DFT results

At the DD-PBE0 on HSE06 geometries level, Pt on Si's site next to interstitial H in diamond cubic Si [Fd-3m] (charge 0, spin 1/2, about Cs symmetry, nucleus: Pt with 1 H at 1.62 Å and 4 Si at 2.37 to 2.38 Å, part of the defect and with the most spin) shows a Voronoi spin population of the atom of 0.184 electrons.